Computed values

At the DFT (r2SCAN) level, a free-standing (100) nanofilm (thickness 0.45 nm) of OsAl in Pm3̄m, #221 (3 atomic planes, both outermost planes Al, [011] transport at 300 K) (remark: not checked against measurements; the relaxation wasn't fully converged; magnetic here, unlike the bulk, perhaps spuriously) shows a ballistic conductance per width of 3.16 G₀/nm, a ballistic conductance per cross-sectional area of 0.545 ×10¹⁵ S/m², a ratio to the bulk's ballistic conductance per area of 0.401, a ratio to the bulk's conductivity (at the same constant relaxation time) of 0.326 and a share of the ballistic conductance in the majority spin channel of 72 %.